DFT results

r2SCAN+U run on Ni4MnO8 (P1) finished: site magnetic moment (max.) = 2.59 Bohr magnetons, saturation magnetic polarisation Js = 0.26 T, min(E_non-FM) − EFM = -11 meV per magnetic atom
DFT-r2SCAN run on ScHf2Hg2 (#139) finished: incompressibility = 105 GPa
DFT-r2SCAN run on CoVO(PO4) (#15) finished: density ρ = 4.18 g/cm^3, energy relative to competing phases = 0 meV atom⁻¹, atomization energy per atom = 5.60 eV atom⁻¹
DFT-HSE06 run on HfO(OH)Cl (#11) finished: volume per atom = 13 Å^3/atom